formula; symmetry; case; method; remark; result
WSi₅C₆; C222, orthorhombic; -; PBEsol; -; lowest zone-center optical phonon frequency (negative if imaginary) 151.8 cm^-1
HfPt₂Se₅Te; Cm, monoclinic; -; r2SCAN+SOC; -; calculated VBM–CBM gap 0.45 eV
YLuV₂Se₈; I4̄, tetragonal; (001)-plane biaxial strain: -0.75%; HSE06; -; calculated minimum direct band gap 0.874 eV
CaSe2; C2/c; -; LDA; doubtful: the gap is so narrow that the bands may be crossed or inverted; calculated VBM–CBM gap 0.13 eV
H₂AlI₅; P1, triclinic; -; LDA; without LO-TO splitting; highest phonon wavenumber at q = 0 (without LO–TO splitting) 1680 cm^-1
CaZr₂Pt₂; I4/mmm, tetragonal; -; rVV10; -; volume per atom 23.9 Å3/atom
KLiSe; P4/nmm; at 4.5 GPa; PBEsol; without LO-TO splitting; highest phonon wavenumber at q = 0 (without LO–TO splitting) 417 cm^-1
LaZnGa; Imm2, orthorhombic; -; PBEsol; -; "density of states N(E) averaged over approximately E_F ± 0.4 eV 0.590 states/eV per atom; Hill shear modulus 42.61 GPa; Young's modulus (Voigt–Reuss–Hill average) 104.0 GPa; highest phonon frequency at q = 0 for the cell used in the calculation 193.5 cm^-1; Voigt-Reuss-Hill Poisson ratio ν_VRH 0.220; v_L (polycrystal) 4.111 km/s"